When the magnesium–magnesium complex (MgSi–MgSi) in 4H-SiC (on the quasi-cubic site of Si and the quasi-cubic site of Si, net spin 2 μB at charge -2 and 1 μB at charge -3) is calculated with HISS (remark: the spin is unsure; the pair isn't bound at some charges; such barriers missed their lab check, and real ones can be far lower), the Marcus capture barrier (electron capture at charge -2) is 1.28 eV and the Marcus capture barrier (hole capture at charge -3) is 0.81 eV.

When the carbon–hydrogen complex (C<sub>O</sub>–H<sub>i</sub>) in monoclinic Ga<sub>2</sub>O<sub>3</sub> (on the O site with 3 Ga neighbours at a mean 1.91 Å, net spin 1 μB at charge 0 and 0 μB at charge -1) is calculated with HISS (remark: one charge is never the lowest (negative U); the host also self-traps holes; such barriers missed their lab check, and real ones can be far lower), the Marcus capture barrier (hole capture at charge -1) is 0.68 eV.

When interstitial hydrogen (H<sub>i</sub>) in 2H-WSe<sub>2</sub> in P6<sub>3</sub>/mmc, No. 194 (net spin 0 μB at charge +1 and 1 μB at charge 0) is calculated with HISS (remark: the carrier changes its orbital on the way; such barriers missed their lab check, and real ones can be far lower), the Marcus capture barrier (electron capture at charge +1) is 0.00 eV and the Marcus capture barrier (hole capture at charge 0) is 0.34 eV.

We ran HSE06 on Ba on Hf's site next to a vacancy of O in monoclinic HfO2 in P21/c (on the O site with 3 Hf neighbours at a mean 2.08 Å, net spin 0 μB at charge 0 and 1 μB at charge -1) (remark: the host also self-traps holes; from an extrapolated curve; such barriers missed their lab check, and real ones can be far lower) and found that its Marcus capture barrier (hole capture at charge -1) is 2.12 eV.